Within r²SCAN, a Zn atom (bonded to 5 O; 2.80 Å from the defect) at an O vacancy with one H 2.1 Å away (charge -1; as H on metal; the missing O was bonded to 1 Ga and 2 Zn; the metals nearest to the vacant site are Ga at 1.4 Å, Zn at 1.7 Å, Zn at 1.7 Å, Zn at 2.9 Å and Ga at 3.2 Å) in amorphous ternary oxide containing gallium and zinc in a mole ratio of 1 to 5 (remark: not checked against measurements; a learned potential made the glass; metals trap two of the electrons, and in HSE06 such forms are almost never as stable as charge +1; without the cell's charged background, about 0.2 eV higher per unit of positive charge; with the core hole its sign may differ) is found to have an initial-state Zn 1s binding-energy shift (relative to its element's mean in the defect-free film) of -0.42 eV and an initial-state Zn 1s binding-energy shift (relative to the same atom without the defect) of 0.03 eV. Within PBE0-D3(BJ)/SMD//B3LYP-D4, the breaking of the Ti-O bond in a cluster model of TiO2, Ti(OH)F2-OTi(OH)3, on reaction with HCl in the aqueous phase (3 additional H2O treated explicitly, pre-associated etchant at 1 mol dm⁻³, initial addition of the new group to the metal as an alternative to the lowest route found) (remark: this method missed its lab check; the metal has fewer neighbors than in many solids, so may react far more easily than its film; the metal may hold too few waters; ωB97M-V's barriers on metals are below measured ones; forms with a further bridge, which can be much lower, were left out) is found to have a Gibbs energy barrier at 25 °C (largest rise from the reactants or any minimum reached first) of 60.2 kJ/mol. the transition state of the gas-phase reaction CoCp(CO) + Si(OH)3(Si(OH)3) → Co(Si(OH)3)2Cp(CO) (singlet path; second reactant: a molecular model of an oxygen vacancy, which is an Si-Si bond; surface modeled: silica) was studied in ωB97X-D3(BJ) (remark: another of the model's groups binds in the highest saddle, which may lie too low; spin-contaminated), where its Si-Si distance (breaking bond) equals 2.38 Å, its Si-Si Mayer bond order (breaking bond) equals 0.72, its Co-Si distance (shorter forming bond) equals 2.63 Å, its Co-Si Mayer bond order (shorter forming bond) equals 0.24, its Co-Si distance (longer forming bond) equals 2.70 Å and its Co-Si Mayer bond order (longer forming bond) equals 0.28. Ge migration by the vacancy mechanism in HfC (space group Fm-3m) (on Hf's site, paired with a vacancy of Hf) was studied in RPBE on r2SCAN geometries (remark: not checked against measurements), where its solute-vacancy binding energy (positive if they attract) equals 2.20 eV. Within RPBE on r2SCAN geometries, Ca on Ni's site in NiSi2 (space group Fm-3m) (remark: not checked against measurements) is found to have a solution energy (against bulk Ca and bulk Ni) of 5.15 eV. A C atom (in C9H21O3Ti; bonded to H, O and 2 C; one of 3 alike) of the adsorbed product of the step O-H* + Ti(OiPr)4 → O-Ti(OiPr)3* + iPrOH on α-Al2O3(0001) chlorinated to 5.1 terminal Cl and 5.1 bridging OH per nm² (adsorbate coverage of 0.73 per nm²) was studied in r2SCAN+rVV10 (remark: the product may have lower forms), where its bond length C-H equals 1.09 Å, its bond length C-O equals 1.47 Å, its bond length C-C equals 1.51 Å and its height above the adsorbate-free surface's top heavy atom equals 0.8 Å. Within DD-r2SCAN, a substitutional bromine impurity at the oxygen site in β-gallia (space group C2/m, monoclinic) (O site type: 3 × Ga at mean 1.91 Å, spin polarization 0 μB at q = +3 and 1 μB at q = +2) (remark: one charge is never the lowest (negative U); the host also self-traps holes; such values missed their lab check) is found to have a vertical photoionization energy (hole release from charge +3) of 3.97 eV. Li and Nb co-doped wurtzite GaN (4.17% and 4.17% of cation sites, respectively) (zero pressure, one Ga44Li2Nb2N48 SQS) was studied in HSE06 on r2SCAN+rVV10 geometries (remark: this method missed its lab check), where its computed band gap (counting any defect levels) equals 3.04 eV. the reaction MoCp(CO)2(NO)* → MoCp(CO)2* + NO* on Mo(110) precovered with 6.8 O per nm² (1.75 nm² cell) was studied in rev-vdW-DF2 (remark: this method missed its lab check on clean surfaces' barriers; an adsorbed state may be short-lived; only an estimate, as no saddle converged), where its activation barrier from the adsorbed reactant equals 1.02 eV. Within rev-vdW-DF2, an ordered monolayer of the thiol C10H5F17S (R-SH → RS* + ½ H2, R = 1H,1H,2H,2H-perfluorodecyl) on bare TiC(100) (remark: not checked against measurements; a small difference, which magnifies errors) is found to have a reaction energy per added molecule (on going from 2.68 to 3.06 per nm², negative if favourable) of -0.4 eV and a reaction energy per added molecule (on going from 3.06 to 3.57 per nm², negative if favourable) of -1.4 eV. Within harmonic transition-state theory on rev-vdW-DF2, the reaction Si3H8* → SiH3SiH2SiH2* + H* on Si-terminated Mo3Si(110) precovered with 14.8 F per nm² (1.35 nm² cell) (remark: this method missed its lab check on clean surfaces' barriers; the surface itself rearranges; the layer rearranges into a lower form than its reference; it may split as it lands; the layer has a lower arrangement that the search missed; counts from the reactant's rearranged layer; the top may be too high, as its layer is in a higher form than the reactant's; may include a further rebuilding of the surface) is found to have a log10 of the forward rate constant in s⁻¹ (200 °C) of 5.8, a log10 of the forward rate constant in s⁻¹ (300 °C) of 6.7 and a log10 of the forward rate constant in s⁻¹ (400 °C) of 7.3. A substitutional iridium impurity at the magnesium site in ordered Mg0.125Zn0.875Se (space group F-43m, cubic) (ordered alloy, under the most favorable growth conditions for the defect, Δμ_Ir = 0 eV and Δμ_Mg = -2.32 eV relative to the elemental phases) was studied in r2SCAN with HSE06 band edges (remark: not checked against measurements), where its formation energy with Fermi level in mid gap equals 2.36 eV. the gas-phase protolysis Al(CH3)2Cl + PH3 → Al(CH3)2(PH2) + HCl was studied in transition-state theory with Eckart tunneling on ωB97M-V//ωB97X-D3(BJ) (remark: this method missed its lab check on rates), where its log10 of the rate constant in cm³ molecule⁻¹ s⁻¹ (100 °C, high-pressure limit) equals -29.8, its log10 of the rate constant in cm³ molecule⁻¹ s⁻¹ (200 °C, high-pressure limit) equals -26.3, its log10 of the rate constant in cm³ molecule⁻¹ s⁻¹ (300 °C, high-pressure limit) equals -24.0 and its log10 of the rate constant in cm³ molecule⁻¹ s⁻¹ (400 °C, high-pressure limit) equals -22.3. ScCl3* dissociation to ScCl2* and Cl* on the Al/Sc-terminated Al3Sc(111) surface at a preadsorbed C2H5 coverage of 5.2 nm⁻² (1.16 nm² of surface per periodic cell) was studied in r2SCAN+rVV10//rev-vdW-DF2 (remark: the same calculation in rev-vdW-DF2 missed its lab check on clean surfaces' barriers; the saddle has no imaginary mode on a rigid slab; the layer rearranges into a higher form than its reference, and a lower one may exist; getting through the layer probably has a higher barrier; it binds differently on the clean surface), where its energy of the transition state less that on the clean surface, both relative to the gas equals 1.59 eV. Within r²SCAN, a Ga atom (with a share of the trapped electrons; neighbours O at 1.91, 1.98 and 2.02 Å; nearest metal Ga at 2.65 Å; 1.55 Å from the defect) at an O vacancy holding one H (charge -1; as H on metal; the missing O was bonded to 2 Ga and 1 Zn; nearest metals Ga at 1.5 Å, Ga at 1.5 Å, Zn at 2.1 Å, Zn at 3.5 Å and Zn at 3.6 Å) in amorphous indium gallium zinc oxide with an atomic ratio of In:Ga:Zn = 1:4:1 (remark: such values missed their lab check; a learned potential made the glass; metals trap two of the electrons, and in HSE06 such forms are almost never as stable as charge +1) is found to have a quadrupole coupling C_Q of ⁷¹Ga of -28.0 MHz and a field-gradient asymmetry η of 0.22. Within PBEsol on HSE06 geometries, the boron-nitrogen pair (B_Mg–N_O) in MgO (magnesium monoxide) (space group Fm-3m, cubic) (-1 charge state, S = 1/2, symmetry close to Cs) (remark: this charge is never the stable one) is found to have a net spin on all the B atoms of 0.57 electrons, a net spin on all the Mg atoms of 0.11 electrons, a net spin on all the N atoms of 0.04 electrons and a net spin on all the O atoms of 0.28 electrons. Within PBEsol, W impurity at the Σ27 (115)/[1-10] symmetric tilt grain boundary in fcc Cu (solute coverage of 1.0 nm⁻²) (remark: the same calculation in r2SCAN missed its lab check; may depend on the cell's size) is found to have a segregation energy from its most stable site in bulk Cu (negative if bound) (most stable site) of -0.42 eV. Within LAK ΔSCF on r2SCAN geometries, an In atom (with a share of the trapped electrons; neighbours O at 2.14, 2.24 and 2.30 Å; H at 2.10 Å; nearest metal Ga at 2.62 Å; 1.52 Å from the defect) at an O vacancy holding one H (charge -1; as H on metal; the missing O was bonded to 1 In and 2 Ga; nearest metals In at 1.5 Å, Ga at 2.1 Å, Ga at 2.1 Å, In at 3.2 Å and Ga at 3.4 Å) in amorphous ternary oxide containing indium and gallium in a mole ratio of 2 to 1 (remark: not checked against measurements; a learned potential made the glass; the structure isn't a minimum in HSE06; it may ionize in a larger cell; metals trap two of the electrons, and in HSE06 such forms are almost never as stable as charge +1; without the cell's charged background, about 0.2 eV higher per unit of positive charge) is found to have a core-level In 3d binding-energy shift (relative to its element's mean in the defect-free film) of -0.27 eV. Within PBEsol ΔSCF on r2SCAN+rVV10 geometries, a surface Ga atom (bonded to 3 N, and to C of the adsorbate; 0.1 Å above the adsorbate-free surface's top heavy atom; one of 2 alike) beside reacted AlEt3 (split into C2H5Al (on Ga and N) and 2 × C2H5 (on Ga)) on pristine GaN(10-10) (adsorbate coverage of 1.01 per nm²) (remark: its lab check passed, but had no case like this; other products may be lower) is found to have a core-level Ga 2p3/2 binding-energy shift (relative to the substrate's own line) of -0.03 eV. Within r2SCAN+rVV10, a free-standing (001) slab of tetragonal (P42/nmc) Hf0.5Zr0.5O2 with 8 cation layers (hkl relative to a 3.6 Å × 3.6 Å × 5.2 Å cell, alternating Hf and Zr cation planes, each surface covered with 2 H2O per 26 Å² cell) (remark: not checked against measurements; it may have no barrier to the lower form; sensitive to the arrangement of H; only metastable) is found to have an effective coordination number in cation layer 7 (counted from the face with the higher vacuum level) of 6.7 and an effective coordination number in cation layer 8 (counted from the face with the higher vacuum level) of 6.5. Within RPBE//r2SCAN+rVV10, the reaction GeH3CH3(g) → GeH2CH3* + H* (dissociative adsorption) at facing atoms of two dimer rows (bare Si and bare Si) on adsorbate-free Si(001)-(2×1) (cell cross-section 2.36 nm² parallel to the surface) (remark: r2SCAN+rVV10 missed its lab check on barriers; a state with two lone dangling bonds may have a lower, spin-polarized form; the saddle may be that of another motion) is found to have an activation barrier (from the adsorbed state) of 0.19 eV, a transition-state energy (relative to the separated reactants) of 0.20 eV and a reverse barrier of 1.57 eV. Within r2SCAN+rVV10, the reaction ZnEt2 → ZnEt* + Et* (dissociative adsorption) on Co(0001) surface, no adsorbates or surface termination groups (cell cross-section 0.84 nm² parallel to the surface) (remark: this method missed its lab check on barriers; no saddle was found) is found to have an activation barrier (from the start of the path) of 0.00 eV. Within optB88-vdW//rev-vdW-DF2, the reaction cyclo[CCH(O)CH2CH2CCHCH2CH2]* + O* → cyclo[CCH(O)CH2CH2CCHCHCH2]* + OH* on Rh(100) (remark: not checked against measurements) is found to have a reaction energy (each species adsorbed separately) of -0.55 eV. one Sr adatom on free-standing monolayer 1H-MoS2 with one Mo replaced by Nb (at its landing site) was studied in r2SCAN+rVV10 (remark: the spin state depends on the k-mesh), where its Hirshfeld moment of Sr equals 0.00 μB and its net spin moment equals 1 μB. one added water molecule, intact or split into two hydroxyls, in amorphous In-Zn oxide (In:Zn = 1:3) was studied in HISS (remark: a learned potential made the glass; not checked against measurements, and a related check on crystals missed; the sites that gave a value needn't be typical), where its standard deviation over sites beside voids of the energy as two hydroxyls less that as the whole molecule equals 0.18 eV. [CH3][N]1[SiH]2[N]([CH3])[C]12[CH3] adsorbed on Ni(111) was studied in rev-vdW-DF2 (remark: some starts fell apart, so it may be short-lived), where its zero-point energy change on adsorption equals 0.02 eV, its net Bader charge on the adsorbate equals 0.58 e, its work function change on adsorption (one adsorbate per 0.85 nm²) equals -2.31 eV and its highest harmonic wavenumber of the adsorbate equals 3050 cm-1. Within r2SCAN on r2SCAN+rVV10 geometries, a Nb atom (in F3Nb; bonded to 3 F, and to 3 O of the surface) of the adsorbed product of the step O-H* + O-NbF4* → (O)2NbF3* + HF (earlier: NbF5 monomer binds at O-H and loses F as HF) on a-SiO2 (4.1 OH/nm²) (adsorbate coverage of 0.69 per nm²) (remark: one small patch, and a learned potential made the glass; the surface is metastable, as it has a lower form; the product may have lower forms) is found to have a Bader charge of Nb (ground state) of 2.98 e. Within RPBE, a single Sb adatom at an A step (with a square microfacet) of Os(0001) (remark: not checked against measurements) is found to have an adsorption energy at the step's foot, from the free atom (negative if bound) of -4.885 eV. an Al vacancy near the interface of pseudomorphic Al0.25Ga0.75N on GaN(0001) (3.5 Å into Al0.25Ga0.75N from interface 2, N-face GaN (000-1) / Al0.25Ga0.75N, 4-fold N coordination) was studied in HSE06 (remark: one site in one model; a metastable level; a broken-symmetry spin state; this method missed its lab check), where its transition level above valence band of GaN (+1/0) equals 0.66 eV, its transition level below conduction band of GaN (+1/0) equals 2.55 eV, its transition level above valence band of Al0.25Ga0.75N (+1/0) equals 0.90 eV and its transition level below conduction band of Al0.25Ga0.75N (+1/0) equals 2.81 eV. Within LAK ΔSCF on r2SCAN geometries, an O atom (neighbours Zn at 1.94 Å (which has 4 O), Zn at 1.99 Å (4 O), In at 2.11 Å (5 O), In at 2.30 Å (5 O); 2.43 Å from the defect) at an O vacancy holding one H (charge +1; as H on metal; the missing O was bonded to 2 In and 2 Zn; nearest metals Zn at 2.0 Å, In at 2.2 Å, Zn at 2.3 Å, In at 2.4 Å and In at 2.8 Å) in amorphous ternary oxide containing indium and zinc in a mole ratio of 1 to 5 (remark: not checked against measurements; a learned potential made the glass; without the cell's charged background, about 0.2 eV higher per unit of positive charge) is found to have a core-level O 1s binding-energy shift (relative to its element's mean in the defect-free film) of 0.33 eV. Within PBEsol on HSE06 geometries, N on O's site next to N on O's site in rutile SnO2 (space group P42/mnm) (charge 0, spin 1, about C2h symmetry, nucleus: N with 3 Sn at 2.10 to 2.11 Å, part of the defect and with the most spin, mean of 2 alike) is found to have an isotropic ¹⁴N hyperfine coupling a of 11.5 MHz, an axial ¹⁴N hyperfine coupling b (A∥ = a + 2b) of 18.8 MHz, a quadrupole coupling eQVzz/h of ¹⁴N of 3.61 MHz and a net spin on the atom (in its Voronoi cell) of 0.852 electrons. A Si atom (bonded to 1 O at 1.64 Å and 2 Si at 2.33 to 2.39 Å; bonded to the added O; 0.4 Å into the Si from the interface) at a Si dangling bond (backed by three Si, a model of the Pb1 centre) with added O (charge 0; spin moment 1 μB; 0.6 Å into the Si from the interface) in a stack of SiO2/Si(001) was studied in HSE06 (remark: one small model of the interface; the defect has rebonded away from its first site), where its intrinsic-atomic-orbital (IAO) charge of Si (ground state) equals 0.42 e.